Na₂ThTeO₆ [P2₁, No. 4]; r2SCAN meta-GGA; E_form -2.32 eV per atom